[ωB97M(2)//PBE0-D3(BJ)] the gas-phase reaction Ni(dmap)2 + NH3 → Ni(NH2)(dmap) + Hdmap, dmap: 1-dimethylamino-2-propoxo (remark: not checked against measurements; far from the other functionals; a ground state's spin is unsure): enthalpy change of the reaction at 298 K = 167.1 kJ/mol
[LAK] Nb7P4 (space group C2/m), r2SCAN structure, axes b < c < a: resistivity times electron mean free path (same λ for all states, from the directional mean of the conductivity) = 21.3 ×10⁻¹⁶ Ω m²
[r²SCAN with a full core hole] amorphous InGaZnO4 of low density (5.24 g/cm³), O atom (neighbours Zn at 1.90 Å (which has 3 O), Ga at 1.96 Å (5 O), In at 2.23 Å (5 O), In at 2.49 Å (5 O); 3.26 Å from the defect) at an O vacancy (charge +2; the missing O was bonded to 1 Ga and 2 Zn; nearest metals Zn at 2.1 Å, Zn at 3.1 Å, Zn at 3.3 Å, Zn at 3.4 Å and In at 3.4 Å) (remark: such values missed their lab check; a learned potential made the glass; includes a lasting rearrangement of the glass): O K-edge absorption onset shift relative to the same atom without the defect = -0.35 eV, O K-edge XANES centroid shift (same atom, with defect minus without) = -0.08 eV
[r²SCAN] wurtzite AlN with Zn on 8.33% of the cation sites and O on 8.33% of the anion sites, stress-free, one quasi-random Al44Zn4N44O4 cell, uniform polarization reversal through the layered hexagonal structure: ½ΔP on switching, c-axis component = 130.8 μC cm⁻²
[HISS + transition-state theory with a kT/h prefactor] threefold-coordinated Si atom (O_3≡Si•) near the interface of SiO2 on Si(001) (model 2), 2.6 Å into the amorphous SiO2 from interface 1, total charge 0, reaction: Si-H → bare Si + H on a nearby anion (remark: one path at one site in one model; the products have a lower arrangement; the same calculation in HSE06 missed its lab check): zero-point-corrected log10 of the reverse reaction rate in s⁻¹ at 125 °C = 2.7, zero-point-corrected log10 of the reverse reaction rate in s⁻¹ at 400 °C = 7.1
[PBEsol (partly with r²SCAN force constants) + T-matrix and Boltzmann transport] beta-Ga2O3 (space group C2/m), F on O's site, threefold (two octahedral Ga neighbors) O site, charge +1, no free-carrier scattering, averaged over directions (remark: the same calculation in r2SCAN missed its lab check on dopants that give free carriers; the defect's scattering is probably a little low): lattice thermal conductivity (LTC) with 1 × 10^17 defects/cm^3 at T = 300 K = 17.0 W m-1 K-1, κ_lat(300 K) at a defect concentration of 1×10¹⁸ cm⁻³ = 17.0 W m-1 K-1, κph (T = 300 K, n_def = 1 × 10¹⁹ cm⁻³) = 16.9 W m-1 K-1, lattice heat conductivity for 1 × 10²⁰ defects per cubic centimetre at 300 K = 16.0 W m-1 K-1, κph (T = 300 K, n_def = 1 × 10²¹ cm⁻³) = 12.0 W m-1 K-1
[r²SCAN+rVV10] CF2 on the bare (001) surface of TiSi2 in the C54 structure, molecular adsorption, coverage 0.64 nm⁻² (remark: not checked against measurements; a lower site may have been missed; the thin slab distorts; the surface is metastable, as it has a lower form; at best metastable, as a reacted form is lower in r2SCAN+rVV10): ΔE_ads (negative means binding) = -2.81 eV
[B2GP-PLYP-D3(BJ)//ωB97X-D3(BJ)] gas-phase electron-impact ion-pair formation e⁻ + (InCl3)2 → InCl3⁺ + InCl3⁻ + e⁻ (remark: not checked against measurements): reaction threshold energy from thermochemistry at 0 K = 9.99 eV